Simulation summary

When BN (F-43m) (+0.75% shear strain between [110] and [001]) is calculated with DFT (r2SCAN), the average nearest-neighbour interatomic distance is 1.559 angstrom, the shortest N–X distance (X in the first shell) is 1.559 angstrom and the longest N–X distance (X = first-shell neighbor) is 1.570 angstrom. We ran DFT (r2SCAN) on PtPd3Sc2 (R-3m) (at the lattice parameters of Sc2Co3Pt) and found that its average nearest-neighbour interatomic distance is 2.582 angstrom and its ⟨d⟩ from the Pd site to its 12 NNs is 2.721 angstrom. We ran DFT (r2SCAN) on Zr6C2B (P-31m) (at the lattice parameters of Zr6C2N) and found that its average nearest-neighbour interatomic distance is 2.289 angstrom and its ⟨d⟩ from the B site to its 6 NNs is 2.344 angstrom. When AuAsS2 (Pm) (at the lattice parameters of AuPS2) is calculated with HSE06+D3, the average nearest-neighbour interatomic distance is 2.196 angstrom and the ⟨d⟩ from the As site to its 4 NNs is 2.238 angstrom.